With PBE+D3(BJ), we obtain for HfSSe (P2/m) (+0.75% biaxial strain in the (100) plane) a lowest optical-branch frequency at the BZ center (negative for an imaginary mode) of 57.64 cm⁻¹.

Calculations on Cl2Li5N (#166) (under uniaxial strain of +0.75% in the [1-100] direction) with r²SCAN+D3(BJ)-ATM yield a volume of 13.3 Å^3/atom.

Calculations on CoMnTiV (#99) with PET-OMat-S (machine-learned potential) yield a volume of 12.5 Å^3/atom.

Calculations on AlNbO4 (#65) (uniaxial ε_[001] = +3%, ε_⊥ = 0) with GGA-PBE (remark: without LO-TO splitting) yield a highest phonon wavenumber at q = 0 (without LO–TO splitting) of 785 cm⁻¹.

With MACE-MPA-0 (machine-learned potential), we obtain for Ru2Co5Ge2Si2 (P3m1) (remark: without LO-TO splitting) a highest phonon wavenumber at q = 0 (without LO–TO splitting) of 401 cm⁻¹.

With r²SCAN, we obtain for gamma-Ca3O8P2 a calculated minimum direct energy gap of 6.370 eV.

Calculations on BNbSi2 (#160) with GGA-PBEsol yield a cell parameter a of 3.119 Å, a lattice constant c of 19.41 Å, a ρ of 4.870 g/cm³, an average nearest-neighbor distance ⟨d_NN⟩ of 2.287 Å, a shortest bond length from Nb to its first coordination sphere of 2.294 Å and a maximum distance from Nb to its first-shell neighbors of 2.710 Å.

With PBE+D3(BJ), we obtain for Hf3S4Se4Zr (#156) (+2.4% biaxial strain parallel to (0001)) a cell parameter a of 7.505 Å, a lattice constant c of 5.853 Å, a ρ of 6.228 g/cm³, an average nearest-neighbor distance ⟨d_NN⟩ of 2.598 Å, a shortest bond length from Hf to its first coordination sphere of 2.550 Å and a maximum distance from Hf to its first-shell neighbors of 2.690 Å.